Crystal & System & Functional & Remark & ⁷¹Ga quadrupolar coupling constant C_Q [MHz] \\
\hline
amorphous InGaZnO4 of low density (5.24 g/cm³) & Ga atom (bonded to 4 O at 1.82 to 1.91 Å), defect-free, quenched sample 1 & LAK on r²SCAN geometries & such values missed their lab check; a learned potential made the glass & 20.7 \\